Task: estimate the isotropic Eliashberg theory in PBEsol result for Ti2InC (P63/mmc).
Answer: isotropic Eliashberg T_c 0.0 K
In the lab, Ti2InC (P63/mmc) shows a superconducting temperature of 3.1 K.

Task: estimate the isotropic Eliashberg theory in r2SCAN result for Y8P3S4 (R-3m) (spin-orbit: if heavy).
Answer: isotropic Eliashberg T_c 0.0 K

Q: What does isotropic Eliashberg theory in r2SCAN give for Sc4BS3 (Cmmm)?
A: The isotropic Eliashberg T_c is 0.0 K.

Q: What does isotropic Eliashberg theory in r2SCAN give for Sc2BiO (P4/nmm)?
A: The isotropic Eliashberg T_c is 0.2 K.